bixbyite Y2O3, O vacancy neighboring Y-site Si, charge 0, spin 1/2, on the Y site with 6 O at a mean 2.28 Å, about C1 symmetry, nucleus: Y with 5 O at 2.21 to 2.32 Å, 3.22 Å from the atom with the most spin; PBEsol on HSE06 geometries (remark: this charge is never the stable one; the isotropic part lacks core polarization); isotropic hyperfine constant a of yttrium-89: 1.01 MHz; Y-89 axial HFCC b (A∥ = a_iso + 2b): -1.81 MHz